{"compound": "K₂CdSiS₄", "space_group": "No. 5", "method": "DFT (PBEsol)", "remark": "doubtful: it relaxed to a cell whose proportions differ from the given one's by over 8%; without LO-TO splitting", "ω_max(Γ) [cm^-1]": 503}
{"compound": "TiCo₅S₆", "space_group": "No. 162", "method": "WC", "remark": "doubtful: it includes the strain energy of another functional's geometry", "enthalpy of formation [eV atom⁻¹]": -0.58}
{"compound": "SrCaSF₂", "space_group": "No. 107", "system": "1:1 superlattice", "method": "r2SCAN meta-GGA", "calculated density [g/cm^3]": 3.658, "mean nearest-neighbor separation [Å]": 2.501, "lattice constant a [Å]": 3.797, "cell length c [Å]": 12.46, "average bond length from Ca to its 4 closest atoms [Å]": 2.295, "average bond length from Sr to its 4 closest atoms [Å]": 2.447}
{"compound": "PbRuTeO₆", "space_group": "No. 149", "system": "under 10 GPa", "method": "HSE06 hybrid DFT", "lattice constant a [Å]": 5.174, "cell length c [Å]": 5.067, "calculated density [g/cm^3]": 7.518, "mean nearest-neighbor separation [Å]": 1.981, "minimum first-shell distance around Pb [Å]": 2.460, "maximum distance from Pb to its first-shell neighbors [Å]": 2.460}
{"compound": "RbKNaAs", "space_group": "P63mc", "system": "on the lattice of RbKNaSb", "method": "HSE06 hybrid DFT", "remark": "without LO-TO splitting", "ω_max(Γ) [cm^-1]": 121}
{"compound": "La₂IrAg", "space_group": "No. 123", "method": "HSE06 hybrid DFT", "enthalpy of formation [eV atom⁻¹]": -0.45}
{"compound": "AlCoRhNi", "space_group": "No. 47", "method": "HISS", "remark": "doubtful", "V/N [Å³ per atom]": 12.8}
{"compound": "Ti₃Mo₃Sb₂", "space_group": "No. 155", "method": "HISS", "N(E) within ~0.2 eV of EF [states/eV per atom]": 0.271}
{"compound": "ordered Ba₀.₅Sr₀.₅CaOS", "space_group": "No. 156", "method": "r2SCAN meta-GGA", "static dielectric constant ε0": 9.2}
{"compound": "RbMgInCl₆", "space_group": "No. 149", "system": "with the lattice vectors of RbMgBiCl₆", "method": "r2SCAN meta-GGA", "softest optical mode frequency at q = 0 (negative if unstable) [cm^-1]": 53.35, "average high-frequency dielectric constant": 2.470, "isotropically averaged refractive index n(λ → ∞)": 1.572, "birefringence (ne − no)": -0.088}
{"compound": "Ba₄AgZn", "space_group": "No. 123", "method": "optPBE-vdW", "N(E) within ~0.2 eV of EF [states/eV per atom]": 1.182}
{"compound": "NbPd₂Zn₃", "space_group": "No. 99", "method": "mBEEF", "N(E) within ~0.2 eV of EF [states/eV per atom]": 0.466}